Simulation summary

Compound	System	Functional	Remark	Result
a free-standing (011) film of 12 cation layers cut from monoclinic (P21/c) ZrO2	bare	r2SCAN+rVV10	not checked against measurements; the k-mesh can miss a band edge	ionisation energy (mean of both faces) 6.30 eV; electron affinity (mean of both faces) 2.12 eV; computed band gap (counting any surface states) 4.18 eV
free-standing (001) slab of polar orthorhombic (Pca21) Hf$_{0.5}$Zr$_{0.5}$O$_{2}$ with 6 cation layers	polar along c, Hf and Zr ordered in alternate layers, positive face carrying 1 extra NH$_{2}$⁻ and negative face 1 extra H⁺ per 26 Å²	HSE06 on r2SCAN+rVV10 geometries	not checked against measurements; sensitive to the arrangement of H; the k-mesh can miss a band edge	ionisation energy (polarization's positive face) 5.88 eV; ionisation energy (polarization's negative face) 7.09 eV; electron affinity (polarization's positive face) 1.18 eV; electron affinity (polarization's negative face) 2.39 eV; computed band gap (counting any surface states) 4.70 eV